r2SCAN+rVV10 gives a C atom (in a molecule with no bond to the surface; bonded to 3 H and N; one of 8 alike) of intact adsorbed Ti(NMe2)4 on NH2/NH-terminated β-Si3N4(0001) with 6.0 NH2 nm⁻² and 6.0 NH nm⁻² (at a coverage of 0.67/nm²) a C-H bond length (min) of 1.09 Å, a largest bonded C–H distance of 1.10 Å, a bond distance R(C–N) of 1.45 Å and a perpendicular height above the outermost heavy atom of the adsorbate-free substrate of 2.5 Å.